When SrYPt$_4$Si$_4$ [P4mm] is calculated with r2SCAN meta-GGA, the R(450 nm) is 33 %, the R(550 nm) is 52 %, the R(633 nm) is 57 % and the R(650 nm) is 59 %.
We ran r2SCAN meta-GGA on LaNi$_3$Zn$_9$ [C2/m] and found that its R(450 nm) is 59 %, its R(550 nm) is 57 %, its R(633 nm) is 57 % and its R(650 nm) is 58 %.
We ran r2SCAN meta-GGA on CaNi$_2$As$_2$ [P4/nmm] and found that its R(450 nm) is 29 %, its R(550 nm) is 44 %, its R(633 nm) is 56 % and its R(650 nm) is 58 %.
When CaAg$_4$Al [Cmmm] is calculated with r2SCAN meta-GGA, the R(450 nm) is 63 %, the R(550 nm) is 79 %, the R(633 nm) is 79 % and the R(650 nm) is 80 %.